{"compound": "Ba3CoIrO6", "space_group": "C2/c", "method": "r2SCAN meta-GGA", "largest on-site spin moment [Bohr magnetons]": 2.710}